We ran r2SCAN+rVV10 on Cs2KZrCl6 in Fm-3m and found that its electron effective mass is 2.60 mₑ.
We ran r2SCAN+U on NiSbO4 in I4_1md, #109 and found that its Ni-site μ_spin magnitude (incl. SOC) is 1.23 Bohr magnetons and its total spin magnetic moment with spin-orbit coupling is 1.00 μB per formula unit.
We ran r2SCAN+rVV10 on C12H16Br2N2Na2O7S2 in C2, #5 and found that its mean atoms-in-molecules (AIM) charge on Br is 0.08 e.
When KTbS2 in R-3m is calculated with r2SCAN+rVV10 (remark: 4f levels left out), the dE_g/dP is -45.1 meV/GPa, the calculated slope of Eg versus the natural logarithm of volume is 2.22 eV, the calculated volume deformation potential of the minimum direct band gap is 2.27 eV and the K is 49.3 GPa.
When Na2CaRuCl8 in P2/m is calculated with r2SCAN+rVV10, the separation of the two highest valence bands in the VBM spin channel is 0.41 eV.
When the 193Ir Mössbauer effect in Ga3Ir2Sc2 in C2/m, #12 is calculated with r2SCAN, the Ir IS vs. Ir metal is 0.78 mm/s.
When Sm3NdS6 in P2_1/m, #11 is calculated with HSE06 (remark: 4f levels left out), the calculated smallest direct gap is 1.79 eV.
When Ba2PoO in P4/nmm, #129 is calculated with r2SCAN+rVV10, the electron effective mass is 0.37 mₑ.
When TiCaKCl6 in C2/c, #15 is calculated with r2SCAN+U+rVV10, the mean atoms-in-molecules (AIM) charge on K is 0.87 e, the mean atoms-in-molecules (AIM) charge on Ca is 1.60 e, the mean atoms-in-molecules (AIM) charge on Ti is 1.94 e and the mean atoms-in-molecules (AIM) charge on Cl is -0.74 e.
We ran r2SCAN on Pd3La2P in Fmmm, #69 and found that its formation enthalpy is -1.07 eV per atom.
When Pd3LaSe4 in Pm-3n, #223 is calculated with r2SCAN, the reflectivity at 450 nm is 38 %, the reflectivity at 550 nm is 42 %, the reflectivity at 633 nm is 41 % and the reflectivity at 650 nm is 42 %.
We ran r2SCAN+U on Ba2V3HP6O22 in P-1 and found that its dE_g/dP is 10.0 meV/GPa, its calculated slope of Eg versus the natural logarithm of volume is -0.71 eV, its calculated volume deformation potential of the minimum direct band gap is -0.56 eV, its relative change in magnetic moment per unit volumetric strain, (dM/M)/(dV/V) is 0.06 and its K is 71.2 GPa.
When C13H15O4P in P2_1, #4 is calculated with r2SCAN+rVV10 shifted to the HSE06 gap, the threshold energy for direct absorption of 1 per micrometer is 3.87 eV, the calculated excess of the optical onset over the energy gap is 0.04 eV, the threshold energy for direct absorption of 10 per micrometer is 3.90 eV, the coefficient of direct absorption for 589 nm light is 0.00 per μm and the theoretical maximum power conversion efficiency of a 0.5 μm thick solar cell from direct absorption is 0.1 %.
When Al3AuZr12 in P4/mmm, #123 is calculated with r2SCAN, the ρλ product along the least favorable axis is 19.3 ×10⁻¹⁶ Ω m².
When SnCu4BaP2 in P4/mmm, #123 is calculated with r2SCAN, the electronic density of states N(EF) with SO coupling is 0.36 per eV per atom.
We ran HSE06 on Mg7NiO8 in P4/mmm and found that its magnitude of the largest Ni magnetic moment within atomic spheres is 1.68 Bohr magnetons.
When BiAgP2Se6 in R-3, #148 is calculated with r2SCAN with spin–orbit coupling, the valence-band spin splitting is 0.00 meV, the valence-band spin-splitting coefficient α is 0.00 eV Å, the spin splitting of the conduction band is 0.00 meV and the conduction band spin splitting parameter αc is 0.00 eV Å.
We ran r2SCAN on MnNb2Ta in I4/mmm, #139 and found that its per-atom electron population of the occupied Ta(5d) states is 3.9, its occupied Ta 5d band center relative to the Fermi level is -2.19 eV, its per-atom electron population of the occupied Nb(4d) states is 4.3, its occupied Nb 4d band center relative to the Fermi level is -2.07 eV, its per-atom electron population of the occupied Mn(3d) states is 5.9 and its occupied Mn 3d band center relative to the Fermi level is -1.71 eV.
We ran r2SCAN+rVV10 on SrRb2Br4 in Pbam, #55 and found that its m*_DOS (electrons) is 0.41 mₑ, its effective density of states for electrons at T = 300 K is 6.5e+18 cm^-3, its energy distance from the lowest conduction band to the next is 0.63 eV, its effective mass of holes is 2.6 mₑ, its density of states effective mass of holes is 2.5 mₑ and its hole effective density of states (Nv) at 300 K is 1e+20 cm^-3.
We ran r2SCAN on Ba4Bi3InO12 in Im-3m and found that its size of the Bi NMR quadrupolar coupling CQ is 121 MHz, its Bi NQR frequency ν_NQR (highest line) is 20.1 MHz and its electric field gradient Vzz at In is 0.00 ×10²¹ V/m².
When ZnCaLi2F6 in R3, #146 is calculated with HSE06, the calculated electronic band gap is 8.19 eV.
When In4Pt in P4/mmm, #123 is calculated with r2SCAN, the small-sphere absorption in water over the 400–700 nm range is 15 μm²/μm³ and the small-sphere absorption in water over the 700–1350 nm range is 4.5 μm²/μm³.
When AgCuCdSiSe4 in I-4 is calculated with GW (G₀W₀@r2SCAN), the renormalisation factor Z at the valence-band maximum is 0.71 and the spectral weight of the quasiparticle peak at the CBM is 0.77.
We ran r2SCAN+rVV10 on HfAgRbTeSe2 in P2_1/m, #11 and found that its energy above hull (E_hull) is 0.0 meV per atom, its crystal binding energy relative to isolated atoms is 4.26 eV per atom, its crystal density is 6.51 g/cm^3 and its energy of formation including the spin-orbit interaction is -1.158 eV per atom.